Cs3NiO2(SeO3) (P-1, No. 2) (transition: Curie) was studied in r2SCAN+U fit to orders, where its Curie-Weiss temperature by the fit to orders equals -21 K and its magnon bandwidth by the fit to orders equals 10 meV.
Within r2SCAN+U+rVV10 fit to orders, FePdOCl3 (P2_1/m, No. 11) (transition: Néel) is found to have a Curie-Weiss temperature by the fit to orders of -537 K, a magnon bandwidth by the fit to orders of 49 meV and a magnon speed by the fit to orders of 23.2 km/s.
Within r2SCAN+U fit to orders, Ra2CrTaO6 (Fm-3m, No. 225) (transition: Néel) is found to have a Curie-Weiss temperature by the fit to orders of -91 K.
Within r2SCAN+rVV10 fit to orders, LiFeScS3 (P6_322, No. 182) (transition: Néel) is found to have a Curie-Weiss temperature by the fit to orders of -627 K, a magnon bandwidth by the fit to orders of 51 meV and a magnon speed by the fit to orders of 16.0 km/s.
Sr3CrO5 (P4/mmm) (transition: Néel) was studied in r2SCAN+U fit to orders, where its Curie-Weiss temperature by the fit to orders equals -140 K.
Within r2SCAN+U fit to orders, LiCrVO3 (C2, No. 5) (transition: Néel) is found to have a Curie-Weiss temperature by the fit to orders of -980 K.
LiMnSbO4 (P4/nmm) (transition: Néel) was studied in r2SCAN+U fit to orders, where its Curie-Weiss temperature by the fit to orders equals -713 K, its magnon bandwidth by the fit to orders equals 35 meV and its magnon speed by the fit to orders equals 8.8 km/s.
NaMnCrO4 (Imma, No. 74) (transition: Curie) was studied in r2SCAN+U fit to orders, where its Curie-Weiss temperature by the fit to orders equals 168 K, its magnon bandwidth by the fit to orders equals 54 meV and its spin-wave stiffness by the fit to orders equals 30 meV Å².
In experiments on TlMnCl3 (Pm-3m), the Curie-Weiss temperature is -231 K (powder, fit above 160 K). cubic thallium manganese trichloride (transition: Néel) was studied in r2SCAN+U fit to orders, where its Curie-Weiss temperature by the fit to orders equals -188 K, its magnon bandwidth by the fit to orders equals 16 meV and its magnon speed by the fit to orders equals 6.9 km/s.
Rb2HgNiF6 (Fm-3m, No. 225) (transition: Néel) was studied in r2SCAN+U fit to orders, where its Curie-Weiss temperature by the fit to orders equals -56 K, its magnon bandwidth by the fit to orders equals 11 meV and its magnon speed by the fit to orders equals 7.1 km/s.
Within r2SCAN+U fit to orders, RbCo2F7 (P2/c, No. 13) (transition: Néel) is found to have a Curie-Weiss temperature by the fit to orders of -459 K, a magnon bandwidth by the fit to orders of 57 meV and a magnon speed by the fit to orders of 19.4 km/s.
Within r2SCAN+U fit to orders, BaMn3O4 (I-42m, No. 121) (transition: Curie) is found to have a Curie-Weiss temperature by the fit to orders of -581 K.
Within r2SCAN fit to orders, Rb3Mn4CuP4 (I4/mmm) (transition: Néel) is found to have a Curie-Weiss temperature by the fit to orders of -2364 K, a magnon bandwidth by the fit to orders of 155 meV and a magnon speed by the fit to orders of 44.6 km/s.
In experiments on V2O3 (phase not stated), the Curie-Weiss temperature is -600 K (metallic phase above 168 K, magnetic susceptibility). divanadium trioxide (Cmc2_1, No. 36) (transition: Curie) was studied in r2SCAN+U fit to orders, where its Curie-Weiss temperature by the fit to orders equals 289 K, its magnon bandwidth by the fit to orders equals 116 meV and its spin-wave stiffness by the fit to orders equals 146 meV Å².
Experimentally, PdPtF6 (R-3) has a Curie-Weiss temperature of 22 K (LiSbF6 type). PdPtF6 (R-3, No. 148) (transition: Curie) was studied in r2SCAN fit to orders, where its Curie-Weiss temperature by the fit to orders equals 60 K, its magnon bandwidth by the fit to orders equals 25 meV and its spin-wave stiffness by the fit to orders equals 111 meV Å².
CrTiCl4 (C2/c, No. 15) (transition: Néel) was studied in r2SCAN+U+rVV10 fit to orders, where its Curie-Weiss temperature by the fit to orders equals -151 K.
Within r2SCAN+rVV10 fit to orders, CuMn2InTe4 (I-42m) (transition: Néel) is found to have a Curie-Weiss temperature by the fit to orders of -357 K, a magnon bandwidth by the fit to orders of 29 meV and a magnon speed by the fit to orders of 14.1 km/s.
As measured, CoCl2 (R-3m) has a Curie-Weiss temperature of 38.1 K (CdCl2 type, magnetic susceptibility). Within r2SCAN+rVV10 fit to orders, CdCl2-type cobaltous chloride (transition: Néel) is found to have a Curie-Weiss temperature by the fit to orders of 51 K, a magnon bandwidth by the fit to orders of 18 meV and a magnon speed by the fit to orders of 1.0 km/s.
Cs2MnBrCl4 (P4/mmm) (transition: Néel) was studied in r2SCAN+U fit to orders, where its Curie-Weiss temperature by the fit to orders equals -215 K, its magnon bandwidth by the fit to orders equals 28 meV and its magnon speed by the fit to orders equals 22.4 km/s.
KFeO2 (Pna21) (transition: Néel) was studied in r2SCAN+U+rVV10 fit to orders, where its Curie-Weiss temperature by the fit to orders equals -1330 K, its magnon bandwidth by the fit to orders equals 131 meV and its magnon speed by the fit to orders equals 39.6 km/s.
Experimentally, MnF2 (P42/mnm) has a Curie-Weiss temperature of -80 K. manganous fluoride (Pbcn, No. 60) (transition: Néel) was studied in r2SCAN+U fit to orders, where its Curie-Weiss temperature by the fit to orders equals -65 K, its magnon bandwidth by the fit to orders equals 8 meV and its magnon speed by the fit to orders equals 2.7 km/s.
Experimentally, RbMnF4 (P21/c) has a Curie-Weiss temperature of -7 K (powder, magnetic susceptibility). Within r2SCAN+U fit to orders, RbMnF4 (C2/m, No. 12) (transition: Curie) is found to have a Curie-Weiss temperature by the fit to orders of 150 K, a magnon bandwidth by the fit to orders of 37 meV and a spin-wave stiffness by the fit to orders of 22 meV Å².
Within PBE+U fit to orders, CoMnF6 (C2, No. 5) (transition: Néel) is found to have a Curie-Weiss temperature by the fit to orders of -278 K.
rubidium tetrachloroferrate(III) (P2_1, No. 4) was studied in r2SCAN+U+rVV10 fit to orders, where its Curie-Weiss temperature by the fit to orders equals -10 K.